DFT results

Compound  Symmetry  Case  Method  Remark  Maximum zone-center phonon frequency (no LO-TO splitting) [cm^-1]
Mg₂Cd₄ZnS₇  R3m, no. 160  -  DFT (r2SCAN)  without LO-TO splitting  398
ScPd₂Au  P4/mmm, no. 123  -  DFT (r2SCAN)  without LO-TO splitting  205
MgCd3S2Se2  R3m  +2% biaxial strain in the (0001) plane, other dimensions held  PET-OMat-S (machine-learned potential)  without LO-TO splitting  263
InGaAl2N4  Pmm2  -  DFT (r2SCAN)  without LO-TO splitting  716
NbSe₂Cl₂  C2/m, no. 12  -  HSE06+D3  without LO-TO splitting  366
Nb₃Co₂Cu  P3̄m1, no. 164  -  DFT (r2SCAN)  without LO-TO splitting  256
YPd₂Ge₂  I4/mmm, no. 139  +0.5% uniaxial deformation along [100]  hybrid DFT (HSE06)  without LO-TO splitting  266
In2GaN3  P-3m1  -1.5% uniaxial strain along [0001]  DFT (r2SCAN)  without LO-TO splitting  593